Calculated properties

- amorphous SiO<sub>2</sub> with 4.1×10¹⁴ OH/cm², reaction [C2H3O2]* + WF6 → F* + [C2H3O2]WF5 at a full inhibitor layer of acetic acid (bound by AcOH + OH* → C2H3O2* + H2O; 3.4 per nm²), 1.45 nm² cell: r²SCAN+rVV10 (remark: not checked against measurements; one patch of a glass that a learned potential made; the slab has a lower form) reaction energy (from the separated reactants to the adsorbed products) -1.08 eV, reaction energy (from the separated reactants to the separated products) -0.06 eV
- O2 adsorbed on Rh(111): rev-vdW-DF2 (remark: some starts fell apart, so it may be short-lived) shortest bond from adsorbate O to surface Rh 1.96 Å, O-O bond length within the adsorbate 1.43 Å
- O-vacancy defect in an a-Ga-Zn-O film composition of Ga:Zn = 2:1 (atomic), 168-atom sample no. 2: HSE06 + transition-state theory with r²SCAN prefactors (remark: a learned potential made the glass; not checked against measurements) log10 of the defect's diffusivity in cm²/s (at 100 °C, Fermi level at the conduction band minimum, with trapping at charge 0) -29.8, log10 of the defect's diffusivity in cm²/s (at 200 °C, Fermi level at the conduction band minimum, with trapping at charge 0) -23.5, log10 of the defect's diffusivity in cm²/s (at 300 °C, Fermi level at the conduction band minimum, with trapping at charge 0) -19.3, log10 of the defect's diffusivity in cm²/s (at 400 °C, Fermi level at the conduction band minimum, with trapping at charge 0) -16.4
- clean (100) surface of TiN, surface Ti atom (bonded to 5 N, and to O of the adsorbate; 0.3 Å above the adsorbate-free surface's top heavy atom; one of 3 alike) beside the adsorbed product of the step RuO4 → RuO3* + O*, coverage 0.86 per nm²: PBEsol ΔSCF on r²SCAN+rVV10 geometries (remark: its lab check passed, but had no case like this; may be in another magnetic state; its calibration, in a metal, may not carry over; the product may have lower forms) core-level Ti 2p3/2 binding energy (from the Fermi level, calibrated to one measured line) 455.18 eV
- Mg in place of Ga paired with O in place of N at the 180° domain wall on (10-10) in wurtzite GaN, the zigzag inversion boundary IDB*, charge 0, defect at (0.333, 0.667, 0) and (0.333, 0.667, -0.5) of the non-polar parent's cell, one defect per 99 Å² of wall, wall moving held flat: LDA on r²SCAN+rVV10 geometries (remark: not checked against measurements) barrier for the wall to step through the defect (easier direction) 3.240 eV, barrier for the wall to step through the defect (harder direction) 3.262 eV, highest overall climb for the wall to pass the defect (easier direction) 3.528 eV, highest overall climb for the wall to pass the defect (harder direction) 3.929 eV, barrier for the same area of wall without the defect 3.459 eV
- Al<sub>2</sub>O<sub>3</sub> (space group No. 167), corundum-type structure, in biaxial tension in (0001), equal strains in the plane, free along its normal: r2SCAN meta-GGA (remark: not checked against measurements; in r2SCAN an instability sets in before the peak) ideal biaxial strength (first peak of the true stress) 55.4 GPa, engineering biaxial strain at the peak stress 18 %, ratio of the ideal strength to the biaxial modulus 0.091
- V(NMe2)4 adsorbed on bare Cu(111), coverage 1.14 per nm², intact: r²SCAN+rVV10 shortest bond from adsorbate N to surface Cu 2.15 Å, largest change in V-N bond length on adsorption 0.114 Å, largest change in C-N bond length on adsorption 0.021 Å, largest change in C-H bond length on adsorption 0.010 Å
- dissociative (e,2e) reaction of gas-phase TaO(NH<sub>2</sub>)<sub>3</sub> leading to neutral Ta(NH<sub>2</sub>)<sub>3</sub> and the O⁺ ion: ωB97M-V//ωB97X-D3(BJ) (remark: not checked against measurements) thermochemical threshold energy at 0 K 22.08 eV
- CH<sub>2</sub>NH_ads on ruthenium (10-15): detailed balance with unit sticking on optB88-vdW//rev-vdW-DF2 (remark: the same calculation in rev-vdW-DF2 missed its lab check on binding energies) log10 of the desorption rate constant in s⁻¹ (200 °C) -6.3, log10 of the desorption rate constant in s⁻¹ (300 °C) -2.2, log10 of the desorption rate constant in s⁻¹ (400 °C) 0.6
- lone Hf atom on a substrate-free pristine GaS single layer: RPBE on r²SCAN+rVV10 geometries (remark: not checked against measurements; the highest hop lies on one face, not in the crossing; a lower state that displaces an atom of the sheet isn't counted) barrier to pass through the sheet from its deepest site 1.74 eV
- trigonal SrGe<sub>2</sub>, r2SCAN structure: LAK ballistic conductance per area (across the (0001) plane) 0.0369 ×10¹⁵ S/m², ballistic conductance per area (across the (10-10) plane) 0.0651 ×10¹⁵ S/m², ballistic conductance per area (across the (11-20) plane) 0.0652 ×10¹⁵ S/m², ballistic conductance per area (across the (10-11) plane) 0.0565 ×10¹⁵ S/m²
- the transition state of the gas-phase ligand exchange Rh(C2H4)2Cp + AlH3 → RhH(C2H4)2 + AlH2Cp, singlet path, step 1 of 2: ωB97X-D3(BJ) Al-C distance (bond that the reaction forms) 2.29 Å, Al-C Mayer bond order (bond that the reaction forms) 0.45
- polar o-Hf<sub>0.5</sub>Zr<sub>0.5</sub>O<sub>2</sub> with 6.25% of the cations replaced by Si, (001) film at -3% biaxial strain, one quasi-random Hf15Zr15Si2O64 cell, single domain, axis 1 the long one and 3 along the polarization as counted from fluorite: r²SCAN+rVV10 (remark: not checked against measurements; functionals disagree widely) piezoelectric constant d33,f of a clamped film (along its normal) -0.23 pm/V
- reaction Ni(tmeda)Cl* → NiCl* + tmeda* on Si-terminated NiSi2(111), tmeda: tetramethylethylenediamine: harmonic transition-state theory on rev-vdW-DF2 (remark: this method missed its lab check on barriers; the barrier may be far too high, as the path may not begin at the reactant's lowest pose) log10 of the forward rate constant in s⁻¹ (200 °C) 5.4, log10 of the forward rate constant in s⁻¹ (300 °C) 6.7, log10 of the forward rate constant in s⁻¹ (400 °C) 7.6, log10 of the backward rate constant in s⁻¹ (300 °C, per site at unit coverages) 5.3
- wurtzite ZnO with In on 4.17% of the cation sites and compensating vacancies on 2.08% of the cation sites, stress-free, one quasi-random Zn45In2O48 cell, uniform polarization reversal through the layered hexagonal structure: HSE06 on r²SCAN+rVV10 geometries computed band gap (at the transition state) 2.54 eV
- substrate-free HfO<sub>2</sub> film with a thickness of 12 cation layers, cut parallel to the (001) plane of the polar Pca21 crystal, polar axis c, with 2 H2O taken up on each face and 1 × (H⁺ taken off on the positive face and H⁺ added on the negative face) per 26 Å² cell: PBEsol on r²SCAN+rVV10 geometries (remark: not checked against measurements) surface energy (mean of both faces, relative to the crystal and free H2O at 0 K) -0.29 J/m², energy relative to the bulk monoclinic (P21/c) phase and free H2O at 0 K 20.9 meV per cation, energy of the crystal that it was cut from relative to the bulk monoclinic (P21/c) phase 60.0 meV per cation
- TS1 of Si(NHSiH<sub>3</sub>)<sub>3</sub>-NH<sub>2</sub> + H2O (silicon nitride cluster model, Si–N cleavage, H<sub>3</sub>PO<sub>4</sub>-assisted, aq.), 3 further explicit waters, etchant at 1 mol/L, associative path; at this point: Si-O forms: ωB97M-V/SMD//B3LYP-D4 Si-N Wiberg bond order (bond to the leaving group) 0.52, intrinsic atomic orbital charge on the central Si 1.75 e, intrinsic atomic orbital charge on the leaving N -0.76 e, Si-O Wiberg bond order (forming bond) 0.07
- wurtzite GaN (space group No. 186), gadolinium atom occupying a gallium lattice site, neutral, 1e20 defects/cm³, averaged over directions: r²SCAN + T-matrix and Boltzmann transport (remark: this method missed its lab check) lattice thermal conductivity at 300 K (with only the defect's mass change) 130 W/(m K), lattice thermal conductivity at 300 K (with only the defect's force-constant change) 129 W/(m K)
- B at the Σ11 (113)[1-10] symmetric tilt grain boundary in bcc Mo, one solute atom per 0.99 nm²: GGA-PBEsol (remark: the same calculation in r2SCAN missed its lab check) segregation energy from an interstitial site in bulk Mo (negative if bound) (most stable site) -3.74 eV
- wurtzite ZnO, nitrogen-fluorine pair (N<sub>O</sub>–F<sub>O</sub>), charge +1, spin 1/2, about Cs symmetry, nucleus: Zn with 3 O at 1.95 to 1.97 Å and 1 N at 2.03 Å, 2.03 Å from the atom with the most spin, mean of 2 alike: r²SCAN on HSE06 geometries quadrupole coupling eQVzz/h of ⁶⁷Zn 12.7 MHz, net spin on the atom (in its Voronoi cell) 0.055 electrons
- the reaction CCHCCHCO* → CHCCHC* + CO* on Ni(111): r²SCAN+rVV10//rev-vdW-DF2 (remark: not checked against measurements) reaction energy (each species adsorbed separately) -0.50 eV
- amorphous oxide of In and Zn in the atomic ratio 1:5, O atom (bonded to 1 In and 3 Zn; 2.85 Å from the defect) at interstitial H (charge -1; as H on metal; nearest metals Zn at 1.6 Å, Zn at 1.9 Å, Zn at 2.4 Å, Zn at 2.4 Å and Zn at 2.9 Å): r2SCAN meta-GGA (remark: not checked against measurements; a learned potential made the glass; usually not the lowest form at this charge; without the cell's charged background, about 0.2 eV higher per unit of positive charge; with the core hole its sign may differ) initial-state O 1s binding-energy shift (relative to its element's mean in the defect-free film) 0.33 eV, initial-state O 1s binding-energy shift (relative to the same atom without the defect) -0.30 eV
- Ir (space group No. 225), zinc on the iridium sublattice at the γ<sub>us</sub> configuration for (111) slip by 1/6[11-2]: r2SCAN meta-GGA (remark: not checked against measurements) segregation energy (on the site nearest the fault plane, negative if bound) -0.169 eV, change in the fault energy per 1% of sites (estimated for a dilute random solution) -7.6 mJ/m²
- monoclinic ZrO<sub>2</sub>, osmium atom occupying a zirconium lattice site, net spin 2 μB at charge +2 and 3 μB at charge +1: r2SCAN meta-GGA (remark: a lower electronic state was found; the carrier changes its orbital on the way; such barriers missed their lab check, and real ones can be far lower) Marcus capture barrier (electron capture at charge +2) 0.69 eV
- the gas-phase ion-pair formation e⁻ + MoOCl(OH) → MoOCl⁺ + OH⁻ + e⁻: B2GP-PLYP-D3(BJ)//ωB97X-D3(BJ) (remark: not checked against measurements) thermochemical threshold energy at 0 K 11.07 eV
- gas-phase reaction SnH3(OiPr) → SnH2 + iPrOH: transition-state theory on ωB97M(2)//PBE0-D3(BJ) (remark: not checked against measurements) log10 of the high-pressure rate constant in s⁻¹ (200 °C) -8.7, log10 of the high-pressure rate constant in s⁻¹ (300 °C) -4.9, log10 of the high-pressure rate constant in s⁻¹ (400 °C) -2.2
- amorphous InGaZnO4 of low density (4.75 g/cm³), O atom (of a hydroxyl; neighbours Zn at 2.02 Å (which has 4 O), Zn at 2.12 Å (4 O), In at 2.15 Å (5 O); H at 0.978 Å; 0.98 Å from the defect) at interstitial H (charge +1; as a hydroxyl; nearest metals Zn at 2.3 Å, Zn at 2.4 Å, In at 2.6 Å, Zn at 2.7 Å and Ga at 2.9 Å): HSE06 ΔSCF on r²SCAN geometries (remark: a learned potential made the glass; without the cell's charged background, about 0.2 eV higher per unit of positive charge) core-level O 1s binding-energy shift (relative to its element's mean in the defect-free film) 1.77 eV
- amorphous In-Zn oxide (In:Zn = 1:3), In atom (neighbours O at 2.12, 2.16, 2.21 and 2.24 Å; nearest metal Zn at 3.02 Å; 1.76 Å from the defect) with the most spin in its sphere at an O vacancy (charge +1; the missing O was bonded to 2 In and 2 Zn; nearest metals In at 1.8 Å, Zn at 2.3 Å, In at 2.6 Å, Zn at 3.2 Å and Zn at 3.3 Å): HSE06 on r²SCAN geometries (remark: not checked against measurements; a learned potential made the glass; it may ionize in a larger cell; this method's Ga and In couplings were 30 to 70% too small in two measured radicals; the isotropic part lacks core polarization; this form is never the stable one in HSE06) isotropic ¹¹⁵In hyperfine coupling 4388 MHz, principal ¹¹⁵In hyperfine value (smallest in size) 4295 MHz, principal ¹¹⁵In hyperfine value (middle in size) 4300 MHz, principal ¹¹⁵In hyperfine value (largest in size) 4569 MHz
- N_O in amorphous In-Ga-Zn-O (In:Ga:Zn = 3:1:1), at an O site originally bonded to In at 2.09 Å, In at 2.12 Å, In at 2.15 Å: r2SCAN meta-GGA (remark: a learned potential made the glass; not checked against measurements, and a related check on crystals missed; one site in one model) reaction energy of filling the O vacancy (negative if favourable) (from ½N2, charge +2 when empty and -1 when filled, Fermi level at the conduction band minimum) 2.22 eV
- clean W(110) surface, reaction SiH3(NSi2H6) → SiH2(NSi2H6)* + H* at a full inhibitor layer of (dimethylamino)trimethylsilane (bound by SiMe3(NMe2) → SiC5H14N* + ½ H2; 2.0 per nm²), less one molecule per cell,, 1.48 nm² cell, gas at 10 Pa: transition-state theory on rev-vdW-DF2//r²SCAN+rVV10 (remark: not checked against measurements; assumes that the H is carried off; with estimated vibrations) log10 of the net rate per site in s⁻¹, ignoring competing reactions (150 °C) 4.4, log10 of the net rate per site in s⁻¹, ignoring competing reactions (250 °C) 4.3, log10 of the net rate per site in s⁻¹, ignoring competing reactions (350 °C) 4.3
- one In atom on suspended single-layer 1H-MoS<sub>2</sub> with a vacancy cluster of one Mo plus three nearest-neighbour S atoms, cut from the top face, where it lands from below: r²SCAN+rVV10 Bader charge of In 0.58 e, Hirshfeld moment of In 0.07 μB, net spin moment 1 μB, shortest In-S distance 3.00 Å, shortest In-Mo distance 3.40 Å
- AlN(0001) slab with a mixed top termination of 75% Al–NH<sub>2</sub> and 25% Al–NH<sub>3</sub>, F atom (in C4HF5; bonded to C; F-C 1.32 Å; one of 2 alike) of reacted hexafluorobutadiene (split into C4HF5 (with H from the slab, on N) and F (with no bond to the surface)), coverage 1.00 per nm²: r²SCAN on r²SCAN+rVV10 geometries (remark: the slab has an unscreened polarization field; other products may be lower) Bader charge of F (ground state) -0.66 e, Bader charge of F (with the core hole, counting its charge) 0.07 e, adsorbate's gain of Bader electrons with the core hole (which overstates the charge transfer) 0.23, range of the initial-state F 1s shifts over the like atoms (highest less lowest) 0.14 eV